HSE06 gives a (100)-oriented surface of CdK<sub>2</sub>GeO<sub>4</sub> [I-4] (11.8-Å-thick slab) an ionisation energy of 6.35 eV.
r2SCAN+D4+SOC gives the (101) surface of Sr2SbBr [I41/amd] (11.6 Å film) an ionisation energy of 2.99 eV.
PBEsol+D3(BJ) predicts that a sheet of NaCN<sub>4</sub>H<sub>3</sub>O [Pmma] (2 layers thick) has an ionisation energy of 6.58 eV.
LDA predicts that a (100)-oriented surface of GaIn<sub>5</sub>As<sub>2</sub>Sb<sub>4</sub> [C2] (13.4-Å-thick slab) has an ionisation energy of 4.57 eV.
PBEsol predicts that a (010)-oriented surface of PdCsTe [C2/m] (6.9-Å-thick slab) has an ionisation energy of 3.52 eV.
HSE06 gives a (110)-oriented surface of Pd<sub>3</sub>Cs<sub>2</sub>S<sub>4</sub> [Fmmm] (5.4-Å-thick slab) an ionisation energy of 3.65 eV.
HSE06 predicts that the (010) surface of ScAgTe2O8 [Cmmm] (10.7 Å film) has an ionisation energy of 6.65 eV.
HSE06 gives a (111)-oriented surface of ThCs<sub>2</sub>Cl<sub>6</sub> [Fm-3m] (12.3-Å-thick slab) an ionisation energy of 8.04 eV.
r²SCAN predicts that a (101)-oriented surface of ZnAcAsO [P4/nmm] (11.3-Å-thick slab) has an ionisation energy of 2.67 eV.
HSE06 gives a (001)-oriented surface of BiScO<sub>3</sub> [P2<sub>1</sub>/c] (11.3-Å-thick slab) an ionisation energy of 6.12 eV.
HSE06 predicts that the (010) surface of In4GaPAs4 [Cm] (6.3 Å film) has an ionisation energy of 5.38 eV.
LDA gives a (11-20)-oriented surface of Al<sub>3</sub>GaP<sub>2</sub>As<sub>2</sub> [P3m1] (7.9-Å-thick slab) an ionisation energy of 5.65 eV.
r²SCAN gives the (100) surface of Rb2CuAuCl6 [I4/mmm] (7.0 Å film) an ionisation energy of 6.27 eV.
HISS predicts that a (010)-oriented surface of CaCO<sub>3</sub>-IIIb (12.1-Å-thick slab) has an ionisation energy of 8.31 eV.
PBEsol+D3(BJ) gives a (100)-oriented surface of ordered Mg<sub>0.5</sub>Zn<sub>0.5</sub>O [P-4m2] (4.9-Å-thick slab) an ionisation energy of 5.51 eV.
PBEsol gives a (001)-oriented surface of SnN<sub>2</sub> [Pa-3] (5.1-Å-thick slab) an ionisation energy of 4.15 eV.